Crystal, Space group, Functional, Result
CoO6Sr2Te, "P-1, #2", r2SCAN+U, magnetic moment 0.00 μ_B/atom
Cs2CePa2Se6, C2/m, r2SCAN+rVV10, Pa–Se nearest-neighbor distance 2.90 Å; Ce–Se nearest-neighbor distance 2.99 Å; Cs–Se nearest-neighbor distance 3.60 Å